Computed values

compound & space group & case & observed & functional & remark & result \\
\hline
CsTaTeO6 & Imma & (001) surface & - & DFT-r2SCAN & may be polar & E$_{surf}$ 1.2 J m-2 \\
TaTe$_2$ & I4/mmm, #139 & - & - & DFT-r2SCAN & the magnetic order is undecided & largest site-resolved magnetic moment 0.28 μB; saturation magnetic polarisation J$_s$ 0.05 T; spin polarization ratio at the Fermi energy (absolute value) 10 %; energy change from FM to the most stable non-FM ordering 1 meV per magnetic atom \\
chalcopyrite ZnSnP2 & I-42d & - & band gap 1.45 eV (chalcopyrite) & DFT-HSE06 & - & calculated band gap 1.7 eV \\
FeCoP & Pnma & (001) surface & - & DFT-r2SCAN & - & work function 4.5 eV \\
Ni$_4$YCa & Immm, #71 & - & - & DFT-r2SCAN & - & formation energy from the elements -0.2 eV atom⁻¹ \\
Ni15O16 & I4/mmm & - & - & r2SCAN+U & - & volume per atom 9 Å³/atom \\
CdOHCl & P6$_3$mc, #186 & - & - & r2SCAN+rVV10 & - & magnetic moment per atom 0.0 Bohr magnetons per atom \\
SnZr$_3$O$_8$ & Ia$\bar{3}$, #206 & - & - & DFT-PBEsol & - & mass density 6.39 g/cm³; energy relative to competing phases 81 meV/atom \\
Hf$_2$CS$_2$(0001) surface & P$\bar{3}$m1, #164 & slab: large & - & RPBE & - & hydrogen adsorption energy calculated with the RPBE functional 0.37 eV \\
CoBiTeO$_6$(0001) surface & P$\bar{3}$1c, #163 & spin polarization neglected & - & DFT-r2SCAN & - & ionization potential 4.7 eV \\
Li25Zr12CN23 & P1 & - & - & DFT-HSE06 & - & calculated band gap including spin-orbit coupling 2.45 eV \\
GaCaSiN$_3$ & Pmc2$_1$, #26 & - & - & DFT-r2SCAN & - & formation energy from the elements -1.2 eV atom⁻¹ \\